Computed values

(0001) surface of β-Si3N4 terminated by F (6.0 nm⁻²) and NH (6.0 nm⁻²), etch step (*N)2(*NH)SiF + HF(g) + NH3(g) → (*N)(*NH)SiF2 + *NH + NH3(g) (HF breaking the Si-N back bond (to *N), with NH3 as the proton's relay), A_cell = 1.50 nm² by transition-state theory on HSE06-D3(BJ)//r²SCAN+rVV10 (remark: r2SCAN+rVV10 missed its lab check on barriers) -> log10 of the elementary-step rate constant in s⁻¹ from the adsorbed state at T = 25 °C -10.3, log10 of the elementary-step rate constant in s⁻¹ from the adsorbed state at T = 250 °C -0.8, log10 of the elementary-step rate constant in s⁻¹ from the adsorbed state at T = 600 °C 4.3
Mg-substituted AlSb (F-43m, Al-site dopant fraction 6.25%, dopant concentration 1.1×10²¹ cm⁻³), neutral dopants in a periodic supercell, lattice constants fixed at the undoped r2SCAN+rVV10 values, without SOC by TASK on r²SCAN geometries (remark: the same calculation in HSE06 missed its lab check) -> hole optical mass from rigid-band filling of the pure host to the same carrier concentration 0.435 m0, unscreened plasmon energy of the undoped host at matched hole density in the rigid-band approximation (RBA) 1.84 eV
amorphous gallium zinc oxide with an atomic Ga:Zn ratio of 2:1, Zn atom (bonded to 4 O; 3.47 Å from the defect) at an O vacancy holding one H (charge +1; as H on metal; the missing O was bonded to 2 Ga and 1 Zn; nearest metals Ga at 1.9 Å, Zn at 2.0 Å, Ga at 2.5 Å, Ga at 2.5 Å and Zn at 3.5 Å) by LAK on r²SCAN geometries (remark: such values missed their lab check; a learned potential made the glass; includes a lasting rearrangement of the glass) -> ⁶⁷Zn NMR quadrupolar coupling parameter C_Q -22.7 MHz
tetragonal (P4mm) PbTiO3(001) sandwiched between NbO2-terminated SrNbO3(001) electrodes under short-circuit conditions, 17 cation planes thick, ending in PbO, cubic perovskite SrNbO3 strained to fit the film, started as one domain, polarity named as it started by r²SCAN+rVV10 (remark: not checked against measurements; the film split into two opposed domains, so its polarization and field are only means; the relaxation didn't fully converge) -> perpendicular strain ε⊥ at the centre of the film, measured from bulk with the same in-plane lattice -4.3 %
amorphous indium zinc oxide with an atomic In:Zn ratio of 1:2, Zn atom (bonded to 5 O; 3.23 Å from the defect) at an O vacancy (charge 0; the missing O was bonded to 2 In and 1 Zn; nearest metals In at 1.6 Å, Zn at 1.6 Å, In at 2.1 Å, Zn at 2.9 Å and Zn at 3.2 Å) by LAK on r²SCAN geometries (remark: such values missed their lab check; a learned potential made the glass; the sign means little, as η is near 1) -> ⁶⁷Zn NMR quadrupolar coupling parameter C_Q 15.2 MHz
argon solute at the Σ5 (210)[001] coincidence-site-lattice symmetric tilt boundary in bcc molybdenum, substituted for Mo where the boundary is most open, one solute atom per 0.89 nm² of grain boundary by r²SCAN (remark: this method missed its lab check) -> E_seg vs. substitutional solute in bulk Mo (E_seg < 0: segregation favored) -1.90 eV
layer of atomic oxygen on the (0001) surface of ruthenium, 15.7 × 10¹⁴ O atoms/cm² by r²SCAN+rVV10 on rescaled rev-vdW-DF2 geometries (remark: the same calculation in rev-vdW-DF2 missed its lab check on pure metals) -> ⟨E_ads⟩ per O, reference H2O(g) − H2(g), negative if exothermic 0.02 eV
Ni2Al3 [P-3m1], migration of the bromine interstitial, kick-out configuration with Br in place of Ni at the energy minimum, transport in the fastest direction, lying within the (001) plane by PBEsol + harmonic transition-state theory on rescaled r²SCAN geometries and vibrations (remark: not checked against measurements; the lowest interstitial has a host atom off its site, which may take a high barrier to reach; one saddle of the network is mostly a move of host atoms, with an assumed prefactor; most of the impurity would be trapped at vacancies, so a measured diffusivity would be lower; reaching this path from the most stable site may cost more) -> log10 of the diffusion coefficient in m²/s at 100 °C -16.9, log10 of the diffusion coefficient in m²/s at 400 °C -12.6, log10 of the diffusion coefficient in m²/s at 800 °C -10.6, Arrhenius activation energy Ea of diffusion at 400 °C 0.71 eV, log10 D0 (D0 in m²/s, T = 400 °C) -7.3
amorphous Al2O3 with 7.2 F per nm², ligand transfer F* + HI → I* + HF, which hands I to a top Al atom (originally bonded to 2 O and 2 F), 1.11 nm² cell by rev-vdW-DF2//r²SCAN+rVV10 (remark: r2SCAN+rVV10 missed its lab check on barriers; a lower path may exist; one patch of a glass that a learned potential made; the barrier may be largely the molecule's release from another site; the surface is metastable, as it has a lower form) -> E(TS) − E(adsorbed state) 0.83 eV, apparent activation barrier relative to the separated reactants 0.31 eV, ETS − E_products(ads) 0.13 eV, Ea,overall (largest rise from any state to a later one, incl. desorption) 0.90 eV
acetic acid adsorbed on amorphous Ta2O5 with 4.7 OH per nm², coverage 0.79 per nm², reacted: split into C2H3O2 (on Ta) and H (on O), 1 O-H bond opened by HSE06-D3//r²SCAN+rVV10 (remark: not checked against measurements; one small patch, and a learned potential made the glass; the surface is metastable, as it has a lower form; other products may be lower) -> E_ads for reactive adsorption from the gas phase (negative if exothermic) -1.50 eV
Si/Ti-terminated Ti5Si3(0001) with adsorbed cyclo-CCCHCHCH by r²SCAN+rVV10//rev-vdW-DF2 (remark: the same calculation in rev-vdW-DF2 missed its lab check; run without spin, with rev-vdW-DF2's change with spin added; the program warned about an electronic state) -> ΔE_form (ref. CH4(g) and H2(g)) 4.60 eV
amorphous HfO2 with 6.7 OH per nm², then with OH replaced by F at 6.7 per nm², recoil ejection of HfF from the surface, collective outward surface-normal recoil of 25.7 eV on HfF with its co-shared ligands, 4 Hf-O, 2 Hf-F and 1 F-Hf substrate bonds, Hf 3.49 Å below the highest atom, 1.19 nm² cell, 0 K, one trajectory, ejecta = kicked atoms and ligands that came along, less those that separated by r²SCAN molecular dynamics (remark: a learned potential made the glass) -> spin moment integrated in the departing fragment's atomic spheres at 10.27 fs 0.00 μ_B, spin moment integrated in the departing fragment's atomic spheres at 21.75 fs 0.00 μ_B, spin moment integrated in the departing fragment's atomic spheres at 34.23 fs 0.00 μ_B, spin moment integrated in the departing fragment's atomic spheres at 47.89 fs 0.00 μ_B, spin moment integrated in the departing fragment's atomic spheres at 61.44 fs 0.00 μ_B, spin moment integrated in the departing fragment's atomic spheres at 78.47 fs 0.00 μ_B